First-principles data

Task: estimate the ωB97M-V//ωB97X-D3(BJ) result for the gas-phase dissociative ionization e⁻ + HiPr-amd → CH3CHNC(CH3)NHCH(CH3)2⁺ + CH3 + 2 e⁻ (parent molecule: N,N'-diisopropylacetamidine).
Answer: thermodynamic threshold energy at 0 K 8.35 eV

Task: estimate the transition-state theory on r2SCAN+rVV10 result for the reaction N-H* + Hf(NMe2)4 → N-Hf(NMe2)3* + HNMe2 (Hf(NMe2)4 = tetrakis(dimethylamido)hafnium) at a full inhibitor layer of dichlorodimethylsilane (bound by SiMe2Cl2 + H* → SiC2H6Cl* + HCl; 2.6 per nm²) on amorphous Si3N4 with 4.3 NH2 and 4.3 NH per nm² (1.16 nm² cell, gas at 10 Pa) (remark: not checked against measurements; its edge-sharing tetrahedra may be unusually reactive; one patch of a glass that a learned potential made; the slab has a lower form; with estimated vibrations).
Answer: Arrhenius parameter E_a for the rate constant from the adsorbed state at 250 °C 1.71 eV, log10(A / s⁻¹) for the reaction from the adsorbed state at 250 °C 8.6, log10 k_fwd (k_fwd in s⁻¹, adsorbed reactant) at 250 °C -7.9, log10 of the back-reaction rate constant in s⁻¹ at 250 °C 12.3 and log10 of the probability of reaction per gas-surface collision at 250 °C -20.7

Q: What does DFT-HSE06 give for Cl in an interstitial position (Cl_i) in 2H-MoSe2?
A: The nearest-neighbor Cl-Se distance (charge state +1) is 2.24 angstrom and the nearest-neighbor Cl-Se distance (charge state -1) is 2.72 angstrom.

Q: What does r2SCAN+rVV10//rev-vdW-DF2 give for WOCl4* + SiH3* → WOCl3* + SiH3Cl* on tetragonal WSi2(112) (Si termination) (remark: the same calculation in rev-vdW-DF2 missed its lab check; further bonds break past the saddle)?
A: The activation energy E_a (reference: reactants adsorbed separately) is 1.18 eV.